Calculated properties

DFT-PBEsol predicts that the (10-10) surface of delafossite CuInO2 (space group R-3m) (5.8 Å film) has a calculated bandgap energy of 0.0 eV.

HSE06@PBE predicts that ZnCdIn4O8 (space group F-43m) has a calculated bandgap energy of 2.4 eV.